When a (10-13) grain boundary in ruthenium doped interstitially with carbon at position 1 is calculated with r²SCAN (VASP, on a learned potential's structure, coarse mesh, grain ang: 15, relaxed ang: 10), the average segregation energy per defect is -1.07 eV. When a Σ13(510) grain boundary in Mo with O in hole 1 and its roomy atom taken out is calculated with PET-MAD (a learned potential), the average segregation energy per defect is -1.46 eV and the excess free volume is 1.09 angstrom. When the Ru (10-15) grain boundary with substitutional S at the loose site is calculated with PET-MAD (a learned potential), the average segregation energy per defect is -0.451 eV, the grain boundary energy per unit area is 1.44 J m-2 and the excess free volume is 0.672 angstrom. We ran r2SCAN on a Σ17(410) Cu GB (variant 2) with S_i in both voids 1 and 3 and found that its average segregation energy per defect is -1.34 eV, its excess free volume is 1.49 angstrom and its area-specific resistance is 1.253 fΩ m². When the Mo Σ13(134) GB with the atom at its large-volume site removed is calculated with PET-MAD (a learned potential), the average segregation energy per defect is -2.13 eV and the excess free volume is 0.193 angstrom. We ran PET-MAD (a learned potential) on a Σ = 3 (112) boundary in iridium with P_Ir at the site of large free volume and found that its average segregation energy per defect is -1.11 eV and its excess free volume is 0.934 angstrom. When a Σ19(116) grain boundary in Cu with C in hole 1 and S in hole 2 and C for its roomy atom and S for its tight atom is calculated with PET-MAD (a learned potential), the average segregation energy per defect is -0.556 eV, the grain boundary energy per unit area is -0.119 J m-2 and the excess free volume is 1.51 angstrom. When a Σ3 twist (110) grain boundary in Cu, second form, with its roomy atom taken out, in a 2-fold cell is calculated with PET-MAD (a learned potential), the average segregation energy per defect is -0.18 eV, the grain boundary energy per unit area is 1.08 J m-2 and the excess free volume is 0.333 angstrom.